Q: What does DFT (PBEsol) give for AuCu3-type YIn3?
A: The average DOS within approximately ±0.2 eV of the Fermi level is 0.443 states/eV per atom, the Fermi velocity averaged over the Fermi surface is 7.249 10⁵ m/s, the VRH shear modulus G is 30.55 GPa, the VRH-averaged elastic modulus E is 78.89 GPa, the elastic constant C11 is 100.6 GPa and the elastic constant C12 is 44.08 GPa.

Task: estimate the vdW-DF-cx result for HfTiC2 (space group R-3m, #166) (-2.25% (0001) biaxial strain, out-of-plane dimension fixed).
Answer: average DOS within approximately ±0.2 eV of the Fermi level 0.146 states/eV per atom